Calculated properties

r2SCAN + spin-orbit coupling gives C₁₁H₁₅Cl₂NO₆ in P-1 a spin-splitting energy ΔE (VB) of 0.00 meV, a valence-band spin-splitting constant of 0.00 eV Å, a CB spin splitting of 0.00 meV and a conduction-band spin-splitting coefficient α of 0.00 eV Å.

r2SCAN + spin-orbit coupling predicts that In₂Ca₈SiN₄ in Ibam has a spin-splitting energy ΔE (VB) of 0.00 meV, a valence-band spin-splitting constant of 0.00 eV Å, a CB spin splitting of 0.00 meV and a conduction-band spin-splitting coefficient α of 0.00 eV Å.

r2SCAN + spin-orbit coupling gives RbScHBP2O9 in P-1 a spin-splitting energy ΔE (VB) of 0.00 meV, a valence-band spin-splitting constant of 0.00 eV Å, a CB spin splitting of 0.00 meV and a conduction-band spin-splitting coefficient α of 0.00 eV Å.

r2SCAN + spin-orbit coupling predicts that C₁₆H₁₃ClINO in P-1 has a spin-splitting energy ΔE (VB) of 0.00 meV, a valence-band spin-splitting constant of 0.00 eV Å, a CB spin splitting of 0.00 meV and a conduction-band spin-splitting coefficient α of 0.00 eV Å.

r2SCAN + spin-orbit coupling gives Pd₂CsTe₃ in P-3m1 a spin-splitting energy ΔE (VB) of 0.00 meV, a valence-band spin-splitting constant of 0.00 eV Å, a CB spin splitting of 0.00 meV and a conduction-band spin-splitting coefficient α of 0.00 eV Å.

r2SCAN + spin-orbit coupling gives Ca2TaN3 in Cmc21 a spin-splitting energy ΔE (VB) of 6 meV, a CB spin splitting of 0.00 meV and a conduction-band spin-splitting coefficient α of 0.06 eV Å.

r2SCAN + spin-orbit coupling predicts that Al₂GeO₅ in Cmcm has a spin-splitting energy ΔE (VB) of 0.00 meV, a valence-band spin-splitting constant of 0.00 eV Å, a CB spin splitting of 0.00 meV and a conduction-band spin-splitting coefficient α of 0.00 eV Å.

r2SCAN + spin-orbit coupling gives PdCaSrO₃ in Imm2 a spin-splitting energy ΔE (VB) of 7 meV, a CB spin splitting of 2 meV and a conduction-band spin-splitting coefficient α of 0.29 eV Å.

r2SCAN + spin-orbit coupling gives Nb₂Cs₃S₁₁ in P2₁/c a spin-splitting energy ΔE (VB) of 0.00 meV, a valence-band spin-splitting constant of 0.00 eV Å, a CB spin splitting of 0.00 meV and a conduction-band spin-splitting coefficient α of 0.00 eV Å.

r2SCAN + spin-orbit coupling predicts that C₂₁H₁₆N₂O in Cc has a spin-splitting energy ΔE (VB) of 0.00 meV and a CB spin splitting of 0.00 meV.

r2SCAN + spin-orbit coupling predicts that GaSr₂O₃Br in P4/nmm has a spin-splitting energy ΔE (VB) of 0.00 meV, a valence-band spin-splitting constant of 0.00 eV Å, a CB spin splitting of 0.00 meV and a conduction-band spin-splitting coefficient α of 0.00 eV Å.

r2SCAN + spin-orbit coupling gives C₁₂H₁₈O₂S in P-1 a spin-splitting energy ΔE (VB) of 0.00 meV, a valence-band spin-splitting constant of 0.00 eV Å, a CB spin splitting of 0.00 meV and a conduction-band spin-splitting coefficient α of 0.00 eV Å.